Calculated properties

MACE-MPA-0 (machine-learned potential) gives CaPtGeSi2 (space group I4mm) an elastic stiffness constant C$_{44}$ of 31.47 GPa, a polycrystalline Poisson's ratio ν (Hill average) of 0.358, a longitudinal sound speed in the polycrystalline material of 4.573 km s⁻¹, a speed of sound (shear waves, polycrystal) of 2.152 km s⁻¹ and a Debye temperature Θ$_D$ from the average sound velocity of 272.0 K.
DFT (r2SCAN) predicts that the (001) surface of MnPd10 (space group C2/m) (11.8 Å film) has a near-Fermi-level density of states (DOS, window half-width ≈ 0.2 eV) of 1.096 states/eV per atom, a spin polarization ratio near the Fermi energy of -39.44 % and a highest spin magnetic moment among all atomic sites of 4.223 μ_B.